Simulation summary

Task: estimate the MACE-MPA-0 (machine-learned potential) result for Co3Ni2Rh [P4/mmm, #123] (remark: without LO-TO splitting).
Answer: maximum zone-center phonon frequency (no LO-TO splitting) 241 1/cm

Task: estimate the GGA-PBEsol result for Al2Ga2PSb3 [Amm2, #38] (remark: without LO-TO splitting).
Answer: maximum zone-center phonon frequency (no LO-TO splitting) 379 1/cm

Task: estimate the r²SCAN result for GeNbY [P4/nmm, #129] (remark: without LO-TO splitting).
Answer: maximum zone-center phonon frequency (no LO-TO splitting) 245 1/cm

Q: What does PET-OMat-S (machine-learned potential) give for CoSn2 [I4/mcm, #140] (uniaxially strained by +1.2% along [100]) (remark: without LO-TO splitting)?
A: The maximum zone-center phonon frequency (no LO-TO splitting) is 212 1/cm.